* LiMnSb₂ [P4/nmm], fixed MgMnSb₂ cell: GGA-PBEsol maximum site-projected spin moment 3.258 Bohr magnetons
* Fe₄MnV [P-6m2], +3% (0001) biaxial strain, out-of-plane dimension fixed: GGA-PBEsol (remark: doubtful) maximum site-projected spin moment 2.996 Bohr magnetons, E_strain 25.21 meV per atom, avg. in-plane stress (+ = tension) 11.20 GPa
* Sc2Ni2N3Cl3 [P-6m2]: r2SCAN meta-GGA maximum site-projected spin moment 1.580 Bohr magnetons
* O₃PbV [P4mm], under biaxial strain of +1.6% in the (110) plane: r2SCAN meta-GGA maximum site-projected spin moment 1.013 Bohr magnetons, E_strain 3.030 meV per atom, avg. in-plane stress (+ = tension) 2.518 GPa
* Ca₄Co₂O₇ [Cmce]: r2SCAN meta-GGA maximum site-projected spin moment 2.940 Bohr magnetons
* EuInPt [Pnma]: PBE+U maximum site-projected spin moment 6.730 Bohr magnetons
* CrGaMg₂O₅ [P6₃/mmc]: PBE+U maximum site-projected spin moment 3.040 Bohr magnetons
* AsHV [Cmmm]: GGA-PBEsol (remark: not the ground state; doubtful: differences from other cells or methods may come from unequal k-meshes, smearings or other settings) maximum site-projected spin moment 0.798 Bohr magnetons